{"compound": "In2AgCd5", "space_group": "I4/mmm, #139", "method": "vdW-DF-C09", "remark": "doubtful: it includes the strain energy of another functional's geometry", "mixing energy relative to Ag3In and Cd3In in the Pm-3m structure [meV atom⁻¹]": 9.953}